Simulation summary

Q: What does PBEsol give for Ti2Ru7 (Fmmm)?
A: The lowest optical phonon at the zone centre (negative if imaginary) is -74.99 cm⁻¹.

Q: What does PBEsol give for AuNi3 (Pm-3m, #221)?
A: The lowest optical phonon at the zone centre (negative if imaginary) is 141.7 cm⁻¹.

Task: estimate the rVV10+SOC result for Sn2SrTe3 (P-3m1, #164).
Answer: lowest optical phonon at the zone centre (negative if imaginary) 32.19 cm⁻¹

Task: estimate the PBEsol result for AuCs5O2Te (P4/mmm, #123).
Answer: lowest optical phonon at the zone centre (negative if imaginary) 31.29 cm⁻¹, onset of strong absorption (10 per μm) 2.561 eV, reflectance at 589 nm 16.51 %, refractive index at 589 nm 2.367, extinction coefficient at 589 nm 0.060 and refractive index at 193 nm 1.565